Calculated properties

the V_O + 2H defect close to the orthorhombic Hf0.5Zr0.5O2(100)/amorphous SiO2 interface (in orthorhombic Hf0.5Zr0.5O2, 1.8 Å from interface 1) was studied in TASK (remark: one site in one model; a metastable level in HSE06; the same calculation in HSE06 missed its lab check), where its E(+1/0) − E_v, orthorhombic Hf0.5Zr0.5O2 equals 0.86 eV.
Within HSE06, interstitial H near the interface of orthorhombic Hf0.5Zr0.5O2(100) on amorphous Al2O3 (5.4 Å into the amorphous Al2O3 from interface 2, bonded to 1 O at charge +1, bonded to 2 Al at charge -1) (remark: one site in one model; its depth differs with its charge; this method missed its lab check) is found to have an E(+1/-1) − E_v, orthorhombic Hf0.5Zr0.5O2 of 3.95 eV, a (+1/-1) transition level below the conduction band minimum of orthorhombic Hf0.5Zr0.5O2 of 1.61 eV, a (+1/-1) charge transition level above the a-Al2O3 VBM of 3.67 eV and a CTL (+1/-1) depth below the a-Al2O3 CBM of 1.76 eV.